Si dangling bond back-bonded to two Si and one O near the interface of the Al2O3/SiO2/Si(001) stack, 0.5 Å into the Si from interface 1, the upper (001) face of Si against SiO2, total charge 0, reaction: Si• + H2 → Si-H + H
functional: HSE
remark: one path at one site in one model; this method missed its lab check
reaction energy from isolated reactants to isolated products: 0.91 eV

amorphous indium gallium zinc oxide with an atomic ratio of In:Ga:Zn = 4:2:3, H atom (neighbours In at 1.76 Å (which has 4 O); nearest O at 2.73 and 2.87 Å) at an O vacancy holding one H (charge -1; as H on metal; the missing O was bonded to 1 In, 1 Ga and 2 Zn; nearest metals Ga at 1.7 Å, Zn at 1.9 Å, Zn at 1.9 Å, In at 2.6 Å and Ga at 3.2 Å)
functional: LAK on r2SCAN geometries
remark: such values missed their lab check, which had only other elements; a learned potential made the glass; metals trap two of the electrons, and in HSE06 such forms are almost never as stable as charge +1
²H quadrupole coupling C_Q (eQV_zz/h): 0.061 MHz
quadrupole asymmetry parameter η: 0.13

Sn at the symmetric Σ9 (114)[1-10] tilt GB in Rh (fcc), on Rh sites, solute coverage 3.26 atoms/nm²
functional: r2SCAN + Landauer transport
remark: this method missed its lab check on pure metals' clean boundaries; may not be converged
increase in resistance-area product over the clean boundary: 0.177 fΩ m²
specific resistance: 0.587 fΩ m²
electron reflection coefficient R (mean): 58.2 %
area-normalised Landauer conductance, G/A: 0.9911 ×10¹⁵ S/m²

a shorted capacitor of wurtzite Al0.67Sc0.33N (0001) on Pt(111) and under W(110), 8 cation planes thick, ordered alloy with zigzag chains of the rarer cation, fcc Pt and bcc W strained to fit the film, abrupt single-domain model
functional: RPBE on r2SCAN+rVV10 geometries
remark: not checked against measurements; an electrode reconstructed
difference in average electron barrier height of the two interfaces (polarization up minus down): 0.00 eV
ΔE (Pup state minus P_down state): 1.86 J/m2

reaction Al(CH3)3* → Al(CH3)2* + CH3* on Al/Sc-terminated Al3Sc(111) precovered with 2.5 Me-amd per nm², 2.03 nm² cell, Me-amd: N,N'-dimethylacetamidinate
functional: harmonic transition-state theory on rev-vdW-DF2
remark: this method missed its lab check on clean surfaces' barriers; the barrier may be too high, as the path starts above the reactants' lowest state; the surface itself rearranges; the layer rearranges into a higher form than its reference, and a lower one may exist
log10 of the reverse rate constant in s⁻¹ at 300 °C, per site at unit coverages: 3.5
log10(sr) at 300 °C, with sr the reactive sticking coefficient without blocking by the layer: -4.1

gallium zinc oxide (amorphous, 1 Ga per 2 Zn), O atom (bonded to 2 Ga and 1 Zn; 3.54 Å from the defect) at an O vacancy (charge +2; the missing O was bonded to 4 Zn; nearest metals Zn at 1.9 Å, Zn at 2.1 Å, Zn at 2.4 Å, Zn at 3.0 Å and Zn at 3.3 Å)
functional: r²SCAN
remark: such values missed their lab check; a learned potential made the glass
¹⁷O NMR quadrupolar coupling parameter C_Q: 4.35 MHz
quadrupole asymmetry parameter η: 0.89

carbon interstitial close to the SiO2/Si3N4 interface, 1.3 Å into the amorphous SiO2 from interface 2, bonded to 1 N + 1 O + 1 Si at charge +2, bonded to 1 O + 2 Si at charge -2
functional: HSE
remark: one site in one model; a metastable level; its depth differs with its charge; this method missed its lab check; includes rebonding
vertical transition level relative to the a-Si3N4 valence band maximum, q = +2 → +1: 2.15 eV
structural relaxation energy after vertical charging, q = +2 to q = +1: 1.64 eV
vertical transition level relative to the a-Si3N4 valence band maximum, q = +1 → +2: -0.53 eV
structural relaxation energy after vertical charging, q = +1 to q = +2: 1.03 eV
ΔQ (+2/+1): 12.3 amu^½ Å

gaseous SiClI, name: chloroiodosilylene
functional: G0W0@ωB97X-D3(BJ)//ωB97X-D3(BJ)
remark: not checked against measurements
binding energy of the occupied level numbered 8 from the HOMO, degenerate sets counted once: 21.4 eV
binding energy of the occupied level numbered 9 from the HOMO, degenerate sets counted once: 25.6 eV

Si-Si bond cleavage in SiF3-SiH(SiH3)2 (a cluster model of silicon) by HF2⁻ in aqueous solution, associative pathway, 3 additional explicit waters, etchant concentration 1 mol/L
functional: r2SCAN-D4/SMD//B3LYP-D4
remark: this method missed its lab check
ΔG‡ at 25 °C (maximum rise in G from the reactants or any prior minimum): 39.6 kJ/mol
common logarithm of the transition-state theory (TST) rate per bond per second in 1 molar etchant at 25 °C: 5.9

reaction Si3H8* → SiH3SiH2* + SiH3* on Si-terminated CoSi2(111) whose surface already holds 3.6 CO per nm², surface cell area 1.12 nm²
functional: rev-vdW-DF2
remark: this method missed its lab check on clean surfaces' barriers; an adsorbed state may be short-lived
reverse barrier referenced to the products adsorbed separately: 1.76 eV

an O vacancy near the interface of SiO2 on Si(001) (model 2), 5.2 Å into the amorphous SiO2 from interface 1
functional: TASK
remark: one site in one model; one charge is only metastable; the same calculation in HSE06 missed its lab check
(+2/0) charge transition level above the Si VBM: -1.01 eV
(+1/0) charge transition level above the Si VBM: -2.09 eV

threefold-coordinated Ga atom with one dangling bond and three N neighbours, near the interface between SiO2 and the polar faces of GaN, 0.7 Å into the GaN from interface 1, the Ga face, (0001), of GaN against SiO2, total charge 0, reaction: Ga• + NH3 → Ga-NH2 + H
functional: RPBE
remark: one path at one site in one model; the released atom ends up bonded, not free; only one step of a longer route, starting from an intermediate; not checked against measurements
EIS relative to neutral DB + NH3(g): -0.41 eV
apparent activation energy relative to the separated neutral dangling bond and gas-phase NH3: 1.04 eV
ΔEFS vs. DB⁰ + NH3(g): 0.76 eV

4H-SiC (P63mc), P on C's site next to Sc on Si's site, in its lowest form at each charge
functional: HSE
remark: not checked against measurements
defect relaxation volume for q = 0: 20.1 Å³
slope of the defect formation energy versus biaxial strain in the (001) plane (tensile positive) for charge state 0: -679 meV/%
strain derivative of the defect formation energy under uniaxial tension along [100], charge state 0: -269 meV/%

an O vacancy near the interface of amorphous Al2O3 on bixbyite In2O3(001), 3.1 Å into the amorphous Al2O3 from interface 2, at a site bonded to 3 Al
functional: r²SCAN
remark: one site in one model; one charge is only metastable; the same calculation in HSE06 missed its lab check
charge-transition level (+1/0) above the valence band edge of bixbyite In2O3: 2.54 eV

N2* → 2 N* on Si/Ti-terminated Ti5Si3(0001)
functional: rev-vdW-DF2
remark: this method missed its lab check; the program warned about an electronic state
ETS − EIS, with the adsorbed reactant as initial state: 0.70 eV
transition-state energy referenced to the vapor-phase reactant: -1.78 eV

adsorbed SiF2 on Ir(100)
functional: detailed balance with unit sticking on r2SCAN+rVV10//rev-vdW-DF2
remark: the same calculation in rev-vdW-DF2 missed its lab check on binding energies
log10 of the rate constant for desorption in s⁻¹ at 200 °C: -24.7
log10 of the rate constant for desorption in s⁻¹ at 300 °C: -17.5
log10 of the rate constant for desorption in s⁻¹ at 400 °C: -12.5